GGA-PBEsol predicts that a CoFe(11$\bar{2}$0) slab (R$\bar{3}$m) (6.2 Å slab) has a surface formation energy of 2.75 J/m². SevenNet-l3i5 (machine-learned potential) gives the (100) surface of Ni2MnGa (I4/mmm) (3.7 Å film) a surface formation energy of 1.52 J/m².